Computed values

Calculations on Ag2La4HgSn in Pmmm, no. 47 with HISS yield a theoretical band gap of 0.0 eV.